DFT results

HSE06 run on FeMnPtPd2Ni3 (space group #6), external pressure of 3 GPa (remark: doubtful: the cell isn't fully relaxed) finished: total magnetic moment per atom = 1.39 μB/atom
rVV10 run on TiNb3S4Se4 (space group #156) finished: total magnetic moment per atom = 0.12 μB/atom
PBEsol run on In3TiSn2O6 (space group #15) finished: total magnetic moment per atom = 0.05 μB/atom
r2SCAN-L run on Pd2MnGa (space group #225), constrained to the Co2MnGa lattice finished: total magnetic moment per atom = 0.94 μB/atom
r²SCAN run on Mg2ZrMnN4 (space group #10), constrained to the Mg2ZrTiN4 lattice finished: total magnetic moment per atom = 0.38 μB/atom
WC run on ScFe4Ga (space group #216), moments at tetrahedral angles finished: total magnetic moment per atom = 0.00 μB/atom
AM05+U run on DyCsSe2 (space group #166), constrained to the DyTlSe2 lattice (remark: doubtful: the cells may be in different spin or electronic states, so their differences needn't come from the stated change) finished: total magnetic moment per atom = 1.25 μB/atom
HSE06 run on NaRuO3 (space group #167) (remark: not the ground state; doubtful) finished: total magnetic moment per atom = 0.59 μB/atom